Calculated properties

formula; symmetry; system; method; distance between Re and its nearest neighbor N in the +4 charge state [angstrom]; magnitude of the Re displacement from its lattice site for defect charge +4 [angstrom]; distance between Re and its nearest neighbor N in the +3 charge state [angstrom]; magnitude of the Re displacement from its lattice site for defect charge +3 [angstrom]; distance between Re and its nearest neighbor N in the +2 charge state [angstrom]; magnitude of the Re displacement from its lattice site for defect charge +2 [angstrom]
InAl7N8; #8; Re dopant on an Al site, ordered alloy, Wyckoff position 4b, coordinated by 4 N at an average distance of 1.90 Å; r²SCAN; 1.82; 0.06; 1.86; 0.08; 1.94; 0.11